Computed values

Mg6Rh5 [Immm] by r2SCAN => volume 16.0 Å³ per atom
Rh2Si [#62] by r2SCAN+rVV10 => volume 13.0 Å³ per atom